DFT results

1. yellow TlI(010)/cubic BaSnO₃(110) stack: r2SCAN+rVV10 with HSE06 band edges valence-band offset (film minus the substrate) 1.85 eV, conduction-band offset (film minus the substrate) 1.52 eV